DFT results

At the r²SCAN level, CoPd₅Pb₂Bi₂Se₄ (space group C2, no. 5) shows an E_form of -0.36 eV atom⁻¹.

At the r2SCAN+rVV10 level, Hf₆AlP₂ (space group Ibam, no. 72) shows an E_form of -0.84 eV atom⁻¹.

According to HSE, Na₄MgIn₂TiS₈ (space group C2/m, no. 12) has an E_form of -1.21 eV atom⁻¹.

According to SCAN, Ba₂BeP₂ (space group Ibam, no. 72) has an E_form of -1.06 eV atom⁻¹.

At the r²SCAN level, Zr₂Ir₂SbAs (space group P4̄m2, no. 115) shows an E_form of -1.06 eV atom⁻¹.

At the r²SCAN level, LaZnO₂ (space group C2/m, no. 12) shows an E_form of -2.65 eV atom⁻¹.

At the r2SCAN+U level, indium oxide (space group R3̄, no. 148) (no spin) shows an E_form of -1.90 eV atom⁻¹. In the lab, In2O3 (bixbyite, Ia-3) shows a formation enthalpy of -926 kJ/mol, or -1.92 eV/atom.

According to r²SCAN, Y₃B₂ (space group P6̄m2, no. 187) has an E_form of -0.32 eV atom⁻¹.